Simulation summary

zinc pyroarsenate (C2/m, no. 12) by HSE06 hybrid DFT -> hole Fermi surface complexity factor (HSE06) 1.7, hole mass m_h along the lowest-mass direction with the HSE06 hybrid functional 0.90 mₑ, HSE06 hole effective mass along the heaviest direction 6.79 mₑ, smallest HSE06-calculated vertical energy distance from the hole band to the next band near the VB edge 0.47 eV, assured N_v*K* for holes (HSE06) 1.7, assured DOS mass m_d* for holes from HSE06 2.22 mₑ
tin monoxide (Cmce, no. 64) by HSE06 hybrid DFT -> hole Fermi surface complexity factor (HSE06) 3.0, hole mass m_h along the lowest-mass direction with the HSE06 hybrid functional 0.34 mₑ, HSE06 hole effective mass along the heaviest direction 4.70 mₑ, smallest HSE06-calculated vertical energy distance from the hole band to the next band near the VB edge 0.55 eV, assured N_v*K* for holes (HSE06) 2.5, assured DOS mass m_d* for holes from HSE06 1.44 mₑ
beta-NaFeO2-type lithium thiogallate by HSE06 hybrid DFT -> hole Fermi surface complexity factor (HSE06) 1.1, hole mass m_h along the lowest-mass direction with the HSE06 hybrid functional 0.60 mₑ, HSE06 hole effective mass along the heaviest direction 1.78 mₑ, smallest HSE06-calculated vertical energy distance from the hole band to the next band near the VB edge 0.07 eV, assured N_v*K* for holes (HSE06) 1.1, assured DOS mass m_d* for holes from HSE06 1.17 mₑ
BeHgGe2P4 (I-4, no. 82) by HSE06 hybrid DFT -> hole Fermi surface complexity factor (HSE06) 0.9, hole mass m_h along the lowest-mass direction with the HSE06 hybrid functional 0.37 mₑ, HSE06 hole effective mass along the heaviest direction 0.41 mₑ, smallest HSE06-calculated vertical energy distance from the hole band to the next band near the VB edge 0.09 eV, assured N_v*K* for holes (HSE06) 0.9, assured DOS mass m_d* for holes from HSE06 0.37 mₑ
AgIn5Se4S4 (P-42m) by HSE06 hybrid DFT -> hole Fermi surface complexity factor (HSE06) 6.3, hole mass m_h along the lowest-mass direction with the HSE06 hybrid functional 0.76 mₑ, smallest HSE06-calculated vertical energy distance from the hole band to the next band near the VB edge 0.01 eV, assured N_v*K* for holes (HSE06) 5.4, assured DOS mass m_d* for holes from HSE06 3.40 mₑ
ZnInAsSe (R3m) by HSE06 hybrid DFT -> hole Fermi surface complexity factor (HSE06) 1.4, hole mass m_h along the lowest-mass direction with the HSE06 hybrid functional 0.20 mₑ, HSE06 hole effective mass along the heaviest direction 2.11 mₑ, smallest HSE06-calculated vertical energy distance from the hole band to the next band near the VB edge 0.20 eV, assured N_v*K* for holes (HSE06) 1.4, assured DOS mass m_d* for holes from HSE06 0.35 mₑ
tolovkite (IrSbS) (P2_13, no. 198) by HSE06 hybrid DFT -> hole Fermi surface complexity factor (HSE06) 6.0, hole mass m_h along the lowest-mass direction with the HSE06 hybrid functional 0.46 mₑ, HSE06 hole effective mass along the heaviest direction 0.46 mₑ, smallest HSE06-calculated vertical energy distance from the hole band to the next band near the VB edge 0.16 eV, assured N_v*K* for holes (HSE06) 6.0, assured DOS mass m_d* for holes from HSE06 1.51 mₑ
PtSnS (P2_13, no. 198) by HSE06 hybrid DFT -> hole Fermi surface complexity factor (HSE06) 6.6, hole mass m_h along the lowest-mass direction with the HSE06 hybrid functional 0.36 mₑ, HSE06 hole effective mass along the heaviest direction 0.36 mₑ, smallest HSE06-calculated vertical energy distance from the hole band to the next band near the VB edge 0.31 eV, assured N_v*K* for holes (HSE06) 6.6, assured DOS mass m_d* for holes from HSE06 1.26 mₑ
orthorhombic perovskite PrRuO3 by HSE06 hybrid DFT (remark: without spin-orbit coupling) -> hole Fermi surface complexity factor (HSE06) 4.2, hole mass m_h along the lowest-mass direction with the HSE06 hybrid functional 2.49 mₑ, HSE06 hole effective mass along the heaviest direction 10.84 mₑ, smallest HSE06-calculated vertical energy distance from the hole band to the next band near the VB edge 0.01 eV, assured N_v*K* for holes (HSE06) 3.6, assured DOS mass m_d* for holes from HSE06 7.03 mₑ
BaTe3O7 (P2_1/c, no. 14) by HSE06 hybrid DFT -> hole Fermi surface complexity factor (HSE06) 1.2, hole mass m_h along the lowest-mass direction with the HSE06 hybrid functional 11.39 mₑ, HSE06 hole effective mass along the heaviest direction 23.34 mₑ, smallest HSE06-calculated vertical energy distance from the hole band to the next band near the VB edge 0.00 eV, assured N_v*K* for holes (HSE06) 1.2, assured DOS mass m_d* for holes from HSE06 10.25 mₑ
K2CuVS4 (Fddd, no. 70) by HSE06 hybrid DFT -> hole Fermi surface complexity factor (HSE06) 3.9, hole mass m_h along the lowest-mass direction with the HSE06 hybrid functional 0.78 mₑ, HSE06 hole effective mass along the heaviest direction 11.38 mₑ, smallest HSE06-calculated vertical energy distance from the hole band to the next band near the VB edge 0.00 eV, assured N_v*K* for holes (HSE06) 3.9, assured DOS mass m_d* for holes from HSE06 4.36 mₑ
Bi3InSe6 (R3m, no. 160) by HSE06 hybrid DFT -> hole Fermi surface complexity factor (HSE06) 0.9, hole mass m_h along the lowest-mass direction with the HSE06 hybrid functional 0.36 mₑ, HSE06 hole effective mass along the heaviest direction 0.38 mₑ, smallest HSE06-calculated vertical energy distance from the hole band to the next band near the VB edge 0.34 eV, assured N_v*K* for holes (HSE06) 0.9, assured DOS mass m_d* for holes from HSE06 0.35 mₑ
erniggliite (Tl2SnAs2S6) by HSE06 hybrid DFT -> hole Fermi surface complexity factor (HSE06) 5.5, hole mass m_h along the lowest-mass direction with the HSE06 hybrid functional 0.57 mₑ, HSE06 hole effective mass along the heaviest direction 1.40 mₑ, smallest HSE06-calculated vertical energy distance from the hole band to the next band near the VB edge 0.00 eV, assured N_v*K* for holes (HSE06) 4.8, assured DOS mass m_d* for holes from HSE06 2.39 mₑ
Ag2BeSnS4 (I-42m, no. 121) by HSE06 hybrid DFT -> hole Fermi surface complexity factor (HSE06) 2.5, hole mass m_h along the lowest-mass direction with the HSE06 hybrid functional 0.75 mₑ, HSE06 hole effective mass along the heaviest direction 1.02 mₑ, smallest HSE06-calculated vertical energy distance from the hole band to the next band near the VB edge 0.01 eV, assured N_v*K* for holes (HSE06) 2.5, assured DOS mass m_d* for holes from HSE06 1.64 mₑ
InGeSe (R-3m, no. 166) by HSE06 hybrid DFT -> hole Fermi surface complexity factor (HSE06) 2.6, hole mass m_h along the lowest-mass direction with the HSE06 hybrid functional 0.09 mₑ, HSE06 hole effective mass along the heaviest direction 1.11 mₑ, smallest HSE06-calculated vertical energy distance from the hole band to the next band near the VB edge 0.32 eV, assured N_v*K* for holes (HSE06) 2.6, assured DOS mass m_d* for holes from HSE06 0.42 mₑ